HSEsol gives RuCo₅Al₆ (C2/m) a density of states within about 0.4 eV of the Fermi level of 0.133 states/eV per atom.

HSE06 hybrid DFT predicts that P substituting for N in Ta3Zn2N (P4132) (1 in 4) has a calculated gap between filled and empty levels of 0.000 eV.

rSCAN predicts that a neutral Sn antisite on the Pb site (site 1 of 4) in Pb₅Sn₃S₈ (Pmm2) (relative to the pure elements, supercell of 32 atoms) has a formation energy of 0.56 eV.

BLYP+D3 gives a (100) slab of silver copper sulfide (AgCuS) (Pnma) (slab thickness = 15.9 Å) (remark: doubtful: it includes the strain energy of another functional's geometry) a surface energy of 1.54 J/m2.

WC gives a (010) slab of Y₂Rh₂In (Immm) (slab thickness = 5.8 Å) (remark: doubtful: it includes the strain energy of another functional's geometry) a surface energy of 1.59 J/m2.

WC gives the neutral Li vacancy in KLi₂F₃ (I4/mmm) (54-atom supercell) a net spin moment of the cell of 1 μB and a largest spin moment on one atom of 0.115 μB.

r2SCAN meta-GGA predicts that a Ca-on-Sr substitution in SrNi₂Si₂N (I4/mmm) (1 in every 5 substituted) has a lattice constant a of 3.798 Å, a lattice constant c of 11.87 Å, a mean distance from the doped site to its 4 nearest neighbours of 2.600 Å and a change in volume per atom of -1.149 %.

DFT (PBEsol) gives Rh₆Ni₅Pt₃ (Amm2) a density of 13.81 g/cm³, a mean distance to the nearest neighbour of 2.596 Å, a lattice constant a of 3.742 Å, a lattice constant b of 3.718 Å, a lattice constant c of 25.85 Å and a mean distance from Ni to its 12 nearest neighbours of 2.615 Å.

r2SCAN+D3(BJ) predicts that a freestanding sheet of thiodithiazyl dichloride (N₂S₃Cl₂) (P2₁) (number of layers: 2) has a cleavage energy of 0.28 J/m2.

PET-MAD-S 1.6 (machine-learned potential) predicts that a P-on-Se substitution (site 2 of 2) in Sc₄BiAsSe₂ (P2/m) (1 in every 8 substituted) has a substitution energy of -0.08 eV.

r2SCAN+D3(BJ) predicts that In₇GaS₈ (Cm) (remark: doubtful: it includes the strain energy of another functional's geometry) has a formation energy of -0.74 eV/atom.

r2SCAN meta-GGA predicts that Ga substituting for Cu in B2 PdCu (Pm-3m) (3.7% Ga) (remark: doubtful) has a density of states within about 0.4 eV of the Fermi level of 0.742 states/eV per atom.

HSE06 hybrid DFT gives Ta2Pd18InGa3 (I4/mmm) a calculated band gap of 0.00 eV.

r2SCAN+rVV10 predicts that Zr substituting for Sc (8-fold site) in Sc3PtNi2 (P4/mmm) (1 in 12) (remark: doubtful) has a substitution energy of 0.19 eV.

HISS predicts that a neutral C vacancy (site 3 of 3) in Ti8C4O3 (C2/m) (30-atom cell) has a density of states within about 0.4 eV of the Fermi level of 0.348 states/eV per atom.

r2SCAN meta-GGA predicts that a neutral As antisite on the In site (site 3 of 6) in In₆AlAs₆Sb (R3m) (42-atom supercell) has a mean outward shift of the defect site's first shell of neighbours of -0.010 Å and a largest shift of a host atom of 0.088 Å.

r2SCAN meta-GGA predicts that the (10-10) surface of Y2Co3Ge (P63/mmc) (13.4 Å film) has a mean distance to the nearest neighbour of 2.530 Å, a distance between the film's outermost nuclei of 12.55 Å and a shortest distance between two atoms of 2.285 Å.

r2SCAN+SOC gives a (112̄0) slab of BaCuZn₂ (R3̄m) (slab thickness = 4.3 Å) a density of states within about 0.2 eV of the Fermi level of 0.738 states/eV per atom.

HSE06 hybrid DFT predicts that half-Heusler ZrPdGe has a calculated band gap of 0.88 eV.

r2SCAN meta-GGA gives a Zn-on-Al substitution in HfGaAl₂ (I4/mmm) (1 in every 18 substituted) a lattice constant a of 3.881 Å, a lattice constant c of 9.025 Å, a mean distance from the doped site to its 12 nearest neighbours of 2.877 Å and a change in volume per atom of -0.050 %.

r2SCAN meta-GGA gives the neutral C vacancy in TaNbC (P3m1) (27-atom supercell) a mean outward shift of the defect site's first shell of neighbours of 0.046 Å and a largest shift of a host atom of 0.049 Å.

r2SCAN meta-GGA gives a (010) slab of CsRbHOCl (Cm) (slab thickness = 10.8 Å) an electron affinity of 1.44 eV.

r2SCAN+rVV10 predicts that a (110) slab of RuRhZnSn (F4̄3m) (slab thickness = 8.7 Å) (remark: doubtful) has a density of states within about 0.2 eV of the Fermi level of 0.562 states/eV per atom.

MACE-MPA-0 (machine-learned potential) gives a Mo-on-Hf substitution in dihafnium sulfide (Hf₂S) (P6₃/mmc) (1 in every 16 substituted) a substitution energy of 1.70 eV.